DFT results

Within HSE06+SOC, In₀.₃₇₅Al₀.₆₂₅As₀.₃₇₅Sb₀.₆₂₅/GaSb (substrate: GaSb(001)) is found to have an electron barrier from the first layer into the second of -0.165 eV, a hole barrier from the first layer into the second of -0.438 eV, a calculated first layer's gap of 1.192 eV and a calculated second layer's gap of 0.589 eV.